First-principles data

MgCuAs (P4/nmm) by DFT-r2SCAN → E_f -0.4 eV per atom
half-Heusler LiZnAs (F-43m) by the relaxation of a second structure type (r2SCAN) → Eg(ZrBeSi-type) − Eg(original phase) at the DFT level 0.01 eV, ΔV/V for the transformation to the ZrBeSi structure type 6.6 %